## Sc$_3$AlCrN$_5$ (P3m1)
DFT (r2SCAN) results
ΔH$_f$: -1.77 eV atom⁻¹

## MgAu$_2$S$_2$ (I4$_1$/amd)
r²SCAN+rVV10 results
magnetic moment per atom: 0.00 μB per atom

## Hf$_3$V$_2$C$_2$ (I4/mmm)
DFT (r2SCAN) results
energy by which FM order is favored over the best competing order: -270 meV per magnetic atom

## Sb$_4$As$_2$Te$_3$ (P$\bar{3}$m1)
r²SCAN+D4 results
magnetic moment per atom: 0.00 μB per atom

## NiScAlS$_4$ (Pnma)
HSE06+D3 results
magnetic moment per atom: 0.00 μB per atom

## MgNb$_2$N$_4$ (P4$_1$2$_1$2)
DFT (r2SCAN) results
magnetic moment per atom: 0.00 μB per atom

## LiNi$_3$O$_4$ (Cmmm)
hybrid DFT (HSE06) results
V/N: 8.8 Å³ per atom

## MgVSiO$_4$ (Imma), (001) face
r²SCAN+U results
γ$_{surf}$: 1.43 J m-2

## MgTiTe (P3m1)
r²SCAN+rVV10 results
ΔH$_f$: -0.55 eV atom⁻¹

## Ca7La2Sm2O9 (I4/mmm)
DFT (r2SCAN) results
bulk elastic modulus: 90 GPa

## Ca$_2$Au$_2$O$_3$ (Ibam)
DFT (r2SCAN) results
theoretical smallest direct band-gap energy E$_g$,dir: 1.41 eV

## AgBI$_4$ (I$\bar{4}$), (301) face
DFT (r2SCAN) results
γ$_{surf}$: 0.10 J m-2